Calculations on Br⁻ formation via the gas-phase ion-pair process LaBr + e → Br⁻ + La⁺ + e with CCSD(T)//ωB97X-D3(BJ) (remark: not checked against measurements; a ground state's spin is unsure; an atom's spin-orbit lowering may be too small) yield a thermochemical threshold energy at 0 K of 6.75 eV. Calculations on an O atom (neighbours In at 2.12 Å (which has 6 O), In at 2.17 Å (5 O), In at 2.26 Å (6 O), In at 2.27 Å (5 O); 2.76 Å from the defect) at an O vacancy (charge +2; the missing O was bonded to 2 In and 1 Ga; nearest metals In at 2.4 Å, In at 2.5 Å, Ga at 3.0 Å, In at 3.2 Å and Ga at 3.4 Å) in amorphous In-Ga oxide (In:Ga = 3:1) with r²SCAN (remark: not checked against measurements; a learned potential made the glass; without the cell's charged background, about 0.2 eV higher per unit of positive charge; with the core hole its sign may differ) yield an initial-state O 1s binding-energy shift (relative to its element's mean in the defect-free film) of 0.52 eV and an initial-state O 1s binding-energy shift (relative to the same atom without the defect) of 0.35 eV. Calculations on cleavage of hydrogen from surface-bound SiH<sub>2</sub>F, with SiHF and H both staying adsorbed, on C54-TiSi<sub>2</sub>(111) terminated by silicon with harmonic transition-state theory on r²SCAN+rVV10//rev-vdW-DF2 (remark: the same calculation in rev-vdW-DF2 missed its lab check on barriers) yield a log10 of the forward rate constant in s⁻¹ (200 °C) of 11.4, a log10 of the forward rate constant in s⁻¹ (300 °C) of 11.7, a log10 of the forward rate constant in s⁻¹ (400 °C) of 11.9 and a log10 of the backward rate constant in s⁻¹ (300 °C, per site at unit coverages) of 8.5. Calculations on vanadium (V, which isn't a vacancy) on Hf's site in monoclinic HfO2 in P21/c (net spin 2 μB at charge -1 and 3 μB at charge -2) with HSE06 yield a mass-weighted displacement ΔQ between the charge states (-1/-2) of 2.18 amu^½ Å and a largest displacement of an atom between the charge states (-1/-2) of 0.22 Å. Calculations on aniline adsorbed on Si0.5Ge0.5(100)-(2×1), with one H on each dimer atom (coverage 0.82 per nm², intact) with r²SCAN+rVV10 (remark: one random arrangement of the alloy) yield a deformation energy of the surface of 0.01 eV, a deformation energy of the adsorbate of 0.00 eV, an interaction energy of the deformed adsorbate and surface of -0.41 eV and a nonlocal dispersion term of the adsorption energy of -0.28 eV. With LAK on r²SCAN geometries, we obtain for a Ga atom (bonded to 4 O; 3.03 Å from the defect) at interstitial H (charge -1; as a hydroxyl; nearest metals In at 2.6 Å, In at 2.8 Å, In at 2.9 Å, Ga at 3.0 Å and In at 3.1 Å) in amorphous In-Ga-Zn-O (In:Ga:Zn = 2:2:1) (remark: such values missed their lab check; a learned potential made the glass; the structure isn't a minimum in HSE06; metals trap two of the electrons, and in HSE06 such forms are almost never as stable as charge +1; includes a lasting rearrangement of the glass) a quadrupole coupling C_Q of ⁷¹Ga of 12.0 MHz. Calculations on cation-deficient wurtzite AlN with 6.25% of cation sites vacant to compensate Hf on 18.8% of cation sites (stress-free, one quasi-random Al36Hf9N48 cell) with r²SCAN+rVV10 yield a mean Bader charge of Al of 2.50 e, a mean Bader charge of Hf of 2.35 e and a mean Bader charge of N of -2.31 e. Calculations on the reaction [C4H9O3P]H* + Hf(OtBu)4 → [C4H9O3P]Hf(OtBu)3* + tBuOH (Hf(OtBu)4 = tetrakis(tert-butoxo)hafnium) at a full inhibitor layer of butylphosphonic acid (bound by BuPO3H2 + OH* → PC4H10O3* + H2O; 3.4 per nm²) on a-SiO<sub>2</sub> (4.1 OH/nm²) (1.45 nm² cell) with HSE06-D3(BJ)//r²SCAN+rVV10 (remark: not checked against measurements; one patch of a glass that a learned potential made; the slab has a lower form; the top may be a constrained point on the way into the layer) yield a transition-state energy (relative to the separated reactants) of -0.38 eV.